Computed values

We ran r2SCAN+rVV10 on Nb₃Pt(110) (Pm3̄n)/Y₂O₃(110) (Ia3̄) (remark: this method failed a lab check: work of separation) and found that its ideal work of separation (W_sep) is 2.07 J/m^2.

When I4/mcm Fe2B(001) on R-3m Sb2Te3(0001) is calculated with r2SCAN+rVV10, the minimum atom–atom distance between film and substrate is 2.57 angstrom and the interface dipole is 0.26 eV.

We ran r2SCAN+rVV10 on Gd₂O₃(110) (Ia3̄)/MgSc₂S₄(110) (Fd3̄m) and found that its ideal work of separation (W_sep) is 1.26 J/m^2, its minimum atom–atom distance between film and substrate is 1.89 angstrom and its interface dipole is -1.23 eV.

When amorphous Mg1O0.86N0.1 on monolayer WS2 is calculated with r²SCAN (remark: a learned potential made the glass; this method failed its lab check), the mass density of the insulator is 2.930 g/cm^3 and the insulator ε∞ is 3.139.